Within r²SCAN+rVV10, tetragonal CrGeO₄ [I4₁md, No. 109] is found to have a total magnetic moment per atom of 0.33 μB per atom.
a (1 0 1)-oriented tetragonal Cl₂Co₂O₄Sr₃ surface [I4/mmm, No. 139] (11.4 Å thick film) was studied in HSE06 (remark: doubtful: the run may have ended in a false, metastable or unconverged electronic or spin state), where its total magnetic moment per atom equals 0.42 μB per atom.
Within PBEsol, the (11-20) surface of CoPt2Pd [R-3m] (6.8 Å film) is found to have a total magnetic moment per atom of 0.75 μB per atom.
Within r2SCAN, a (1 1 1)-oriented L12 Fe₃Ni surface (4.0 Å thick film) is found to have a total magnetic moment per atom of 2.36 μB per atom.
Within vdW-DF2, a two-dimensional (2D) nanosheet of monoclinic Cl₆MgMn₂ [C2/m, No. 12] (number of layers: 1) (remark: not the ground state) is found to have a total magnetic moment per atom of 1.11 μB per atom.
A (10-11)-oriented film of Co₆V₇ (~8 Å thick, outermost Co replaced by Rh) was studied in BEEF-vdW (remark: doubtful: the cells may differ in a second way, such as a distortion that only some of them made, so their differences needn't come from the stated change), where its total magnetic moment per atom equals 0.25 μB per atom.
Within r2SCAN, a (1 1 1)-oriented cubic Ni₃Rh surface [Pm-3m, No. 221] (8.2 Å thick film) is found to have a total magnetic moment per atom of 0.91 μB per atom.
A (11-20)-oriented film of As₂CrLa (thickness ≈ 8 Å, indices referred to the ordered cell, Y substituted for the outermost La) was studied in LDA, where its total magnetic moment per atom equals 0.82 μB per atom.
Within PBEsol, the (0001) surface of Fe3As [P63/mmc] (6.3 Å film) is found to have a total magnetic moment per atom of 1.65 μB per atom.
The (10-10) surface of TaFeGe [P-62m] (21.4 Å film) was studied in r2SCAN, where its total magnetic moment per atom equals 0.71 μB per atom.
Within PBEsol, orthorhombic Co₆Mn₅Si [Immm, No. 71] is found to have a total magnetic moment per atom of 1.74 μB per atom.
Within HISS, GdPdTl [P-62m] is found to have a total magnetic moment per atom of 2.47 μB per atom.
The (111) surface of Ti6Ga2C [Fm-3m] (4.7 Å film) was studied in HSE06, where its total magnetic moment per atom equals 0.90 μB per atom.
Within r²SCAN+rVV10, tetragonal Co₄Fe₂GaIn [P4/mmm, No. 123] is found to have a total magnetic moment per atom of 1.33 μB per atom.
Within r2SCAN, orthorhombic Ni₂Pd₂Pt₃ [Fmm2, No. 42] is found to have a total magnetic moment per atom of 0.46 μB per atom.
a (0 0 1)-oriented tetragonal Co₈Ga surface [I4/mmm, No. 139] (7.0 Å thick film) was studied in SOGGA, where its total magnetic moment per atom equals 1.42 μB per atom.
TiPd3Zn2 [P4/mmm] was studied in PBEsol, where its total magnetic moment per atom equals 0.04 μB per atom.
tetragonal Co₃Mn₄Rh [I4/mmm, No. 139] was studied in r2SCAN, where its total magnetic moment per atom equals 2.05 μB per atom.
Within r2SCAN, tetragonal AlCo₄Ga₂Mn [P4/mmm, No. 123] is found to have a total magnetic moment per atom of 0.66 μB per atom.
Within r2SCAN, a (1 1 0)-oriented cubic AlCoRh₂ surface [Fm-3m, No. 225] (4.2 Å thick film) is found to have a total magnetic moment per atom of 0.80 μB per atom.
orthorhombic NiPt₄Ru [Amm2, No. 38] was studied in r2SCAN, where its total magnetic moment per atom equals 0.63 μB per atom.
tetragonal DyRh₂Si₂ [I4/mmm, No. 139] was studied in PBEsol, where its total magnetic moment per atom equals 0.96 μB per atom.
Within LDA, a (0001)-oriented film of CoRh₂ (t_film ≈ 13 Å, surface ∥ parent {111}_cubic, outermost Rh → Ag) (remark: doubtful) is found to have a total magnetic moment per atom of 0.74 μB per atom.
a (0 0 1)-oriented orthorhombic Ni₃V₂ surface [Cmcm, No. 63] (8.2 Å thick film) was studied in r2SCAN (remark: doubtful), where its total magnetic moment per atom equals 0.47 μB per atom.